First-principles data

Calculations on ZrTi₃Ge₂ (I4mm) with DFT-r2SCAN yield a cell volume per atom of 17.2 Å³/atom.
With SevenNet-0 (machine-learned potential), we obtain for YZrF₆ (Fm3̄m) a cell volume per atom of 20.4 Å³/atom.
With r2SCAN+SOC, we obtain for CdSn₃Te₄ (P4/mmm) a cell volume per atom of 31.2 Å³/atom.
With EAM (force field), we obtain for TiTaW4 (Cmmm) a cell volume per atom of 16.4 Å³/atom.
With SevenNet-0 (machine-learned potential), we obtain for CaScCu₂Al₂ (P3̄m1) a cell volume per atom of 19.1 Å³/atom.
With DFT-r2SCAN, we obtain for Li₂Na₂HfTe₄ (C222) a cell volume per atom of 53.3 Å³/atom.
Calculations on Ti₂RuZn (P4/mmm) with r2SCAN+rVV10 yield a cell volume per atom of 14.7 Å³/atom.
With PET-OMat-S (machine-learned potential), we obtain for CrFe₂Pd₂ (I4/mmm) a cell volume per atom of 13.0 Å³/atom.